First-principles data

compound	case	method	remark	lowest unoccupied level of the slab (after the step, with any gaseous product gone, relative to vacuum) [eV]
Cl-Si(111) surface with each top Si atom singly terminated	etch step (*Si)3SiCl + HF(g) → (*Si)3SiF + HCl(g) (HF replacing Cl), periodic slab with a lateral area of 1.15 nm²	r2SCAN+rVV10	its k-points omit Γ, so the gap may be too wide	-4.77
α-cristobalite SiO2(101) with 4.9 single silanols per nm²	etch step (*O)3Si(SH) + H2O(g) → (*O)3Si(OH) + H2S(g) (H2O replacing SH), 1.63 nm² cell	HSE06-D3(BJ)//r2SCAN+rVV10	-	-1.45